DFT results

tausonite (strontium titanate), silver on the titanium site; r2SCAN meta-GGA (remark: the spin is unsure); Ag local moment for q = -1 (PAW sphere): 0.79 Bohr magnetons; Ag local moment for q = -2 (PAW sphere): 0.48 Bohr magnetons